compound	space group	functional	result
(0 0 1)-oriented orthorhombic CuBi surface	Pmma, #51	r²SCAN+rVV10	work function 3.93 eV
cubic FeNi7	Fm-3m, #225	r2SCAN meta-GGA	density 9.07 g cm⁻³; formation energy ΔE_cp relative to the most competing phases 17 meV per atom; cohesive energy E_c 4.71 eV/atom; D(E_F) 0.85 per eV per atom
hexagonal NaEuHg6	P-6m2, #187	r2SCAN meta-GGA	ΔH_f -0.34 eV/atom
rhombohedral K2Ca(SeO3)2	R-3, #148	r²SCAN+rVV10	ΔH_f -1.85 eV/atom